Simulation summary

We ran r2SCAN+rVV10 with HSE06 band edges on a Si-on-Sb substitution in antimonselite (Sb₂Se₃) (at the 4c position, 5 × Se at ⟨d⟩ = 2.84 Å) (remark: a lower state may be missing; this method missed its lab check) and found that its (+/-) charge transition level above the VBM is 0.98 eV and its (+/-) charge transition level below the CBM is 0.43 eV.

When pseudomorphically strained In₀.₅Al₀.₅As layer on In₀.₅Ga₀.₅As(001) (the stack's interface 2) is calculated with DFT-r2SCAN (remark: the alloy is an ordered stand-in; the same calculation in HSE06 missed its lab check), the valence band offset (VBM of In0.5Ga0.5As less that of In0.5Al0.5As) is 0.22 eV.

We ran r2SCAN with HSE06 band edges on Ti in an interstitial position in BN in F4̄3m (optimal growth conditions for doping, Ti at -1.97 eV on a chemical-potential scale where the pure element is 0) (remark: a lower state may be missing; not checked against measurements) and found that its formation energy at the VBM for charge state +1 is 14.66 eV and its formation energy at the VBM for charge state -2 is 29.18 eV.

When the reaction WO(OH)Cl₂* + H* → WOCl₂* + H₂O* on Si-terminated tetragonal WSi₂(112) is calculated with optB88-vdW//rev-vdW-DF2 (remark: this method puts whole depositions too far uphill; the surface itself rearranges), the ΔE_r (each adsorbed species calculated separately) is 1.06 eV.